| formula | space group | case | functional | remark | result |
|---|---|---|---|---|---|
| V3GaN | Cmcm | - | vdW-DF-cx | - | density of states within about 0.4 eV of the Fermi level 0.769 states/eV per atom |
| cubic TaCu3 | Pm-3m | same cell size and shape as TaCo3 | HSE06 hybrid DFT | - | lowest optical phonon at the zone centre (negative if imaginary) 133.9 cm⁻¹ |
| trigonal HgCd5S3Se3 | P3m1 | - | PET-OMat-S+D3(BJ) (machine-learned potential) | - | volume 27.0 Å³/atom |
| cubic Mo3WO8 | Pm-3m | - | optB88-vdW | doubtful: a missing or small moment may come from starting with too little spin, or none | volume 10.1 Å³/atom |
| monoclinic MgSbS2Cl | C2/m | - | SCAN | - | volume 22.6 Å³/atom |
| hexagonal nickel dioxide | P6_3mc | +1.5% (0001) biaxial strain | HSE06+D3 | - | volume 10.2 Å³/atom |
| monoclinic Rb2KTlI4 | P2/m | - | DFT-LDA | - | volume 41.9 Å³/atom |
| orthorhombic germanium ditelluride | Pbcn | - | GGA-PBEsol | without LO-TO splitting | highest zone-center phonon 155 cm-1 |
| monoclinic CsRbK2Cd4As4 | C2/m | - | MACE-MPA-0 (machine-learned potential) | - | volume 33.0 Å³/atom |
| trigonal Cs2PbF6 | P-3m1 | external pressure of 1.5 GPa | r2SCAN meta-GGA | - | lattice constant a 6.338 Å; lattice constant c 4.880 Å; density 5.741 g/cm³; mean distance to the nearest neighbour 2.285 Å; shortest distance from F to its first shell of neighbours 2.076 Å; longest distance from F to its first shell of neighbours 2.076 Å |
| monoclinic SiSn | Cm | external pressure of 3 GPa | GFN1-xTB (tight binding) | - | lowest optical phonon at the zone centre (negative if imaginary) 11.90 cm⁻¹ |
| trigonal Hg3SSeTe | P3m1 | - | PET-OMat-S (machine-learned potential) | - | volume 31.5 Å³/atom |
| cubic InNiSn | F-43m | - | PET-OMat-S (machine-learned potential) | - | bulk modulus 78 GPa |
| tetragonal ruthenium monosilicide | P4/nmm | - | GGA-PBEsol | - | elastic constant C13 148.4 GPa; elastic constant C33 360.2 GPa; elastic constant C44 91.96 GPa; Poisson's ratio (Hill average) 0.334 |
| cubic BeNbOsGa | F-43m | - | GGA-PBEsol | - | shear modulus (Hill average) 36.54 GPa; Young's modulus (Hill average) 103.7 GPa; elastic constant C11 221.5 GPa; elastic constant C12 211.8 GPa; elastic constant C44 99.60 GPa |
| trigonal Mg2SeTe | P3m1 | external pressure of 6 GPa | revPBE0 | - | theoretical smallest direct gap 3.655 eV |
| Zr2CrFe3 | R-3m | - | r2SCAN meta-GGA | not the ground state; doubtful | density of states within about 0.2 eV of the Fermi level 0.945 states/eV per atom; spin polarisation near the Fermi level -0.72 %; largest spin moment on one atom 2.505 μB |
| trigonal InGaAlN3 | P3m1 | - | PET-MAD-S 1.6+D3(BJ) (machine-learned potential) | - | formation energy -0.76 eV/atom |
| tetragonal InAl4Sb3As2 | I-4m2 | - | DD-RSH-CAM | - | theoretical smallest direct gap 1.581 eV |
| MgMnNi4Au2N2 | I4/mmm | -3% biaxial strain in the (100) plane, other dimensions held | HSE06 hybrid DFT | not the ground state; doubtful | energy relative to the unstrained cell 27.43 meV/atom; mean in-plane stress, positive in tension -13.16 GPa |
| orthorhombic GeSi5 | Imm2 | external pressure of 4 GPa | GGA-PBEsol | - | lowest optical phonon at the zone centre (negative if imaginary) 105.5 cm⁻¹; mean lattice thermal conductivity at 300 K 52.73 W/(m K); mean lattice thermal conductivity at 300 K with a single isotope of each element 57.17 W/(m K) |
| orthorhombic CaGa2S2Se2 | Cccm | - | HSE06 hybrid DFT | - | theoretical band gap 3.20 eV |
| tetragonal BaPtCd3 | I4mm | - | HSE06 hybrid DFT | without LO-TO splitting | highest zone-center phonon 141 cm-1 |
| orthorhombic TaPtAl2 | Cmmm | - | GGA-PBEsol | - | volume 15.3 Å³/atom |
| rhombohedral KIrSe2 | R3m | - | TM | - | volume 22.7 Å³/atom |
| cubic TaRu2Ti | Fm-3m | - | SOGGA11 | - | density of states within about 0.2 eV of the Fermi level 1.129 states/eV per atom; mean Fermi velocity 2.993 10⁵ m/s |
| cubic Ca2AlAsO6 | Fm-3m | - | AM05 | - | electron effective mass 0.34 m_e |
| tetragonal CaScPt2Zn | I-4m2 | - | HSE06 hybrid DFT | without LO-TO splitting | highest zone-center phonon 259 cm-1 |
| trigonal Sr2MgS3 | P-3m1 | - | PET-OMat-S (machine-learned potential) | without LO-TO splitting | highest zone-center phonon 304 cm-1 |
| rhombohedral LaAuSi2 | R-3m | same cell size and shape as LaRhSi2 | GGA-PBEsol | - | density of states within about 0.2 eV of the Fermi level 0.172 states/eV per atom; mean Fermi velocity 5.330 10⁵ m/s; Drude plasma energy (mean over directions) 2.568 eV; Drude plasma energy (in the basal plane) 2.683 eV; Drude plasma energy (along c) 2.320 eV; resistivity times mean free path, ρλ (mean over directions) 43.60 10⁻¹⁶ Ω m² |
| orthorhombic MgZnTe2 | Pmc2_1 | -1.2% (100) biaxial strain | HSE06 hybrid DFT | - | theoretical smallest direct gap 2.544 eV |
| hexagonal HfPtGa | P6_3/mmc | - | GGA-PBEsol | - | lowest optical phonon at the zone centre (negative if imaginary) 52.84 cm⁻¹ |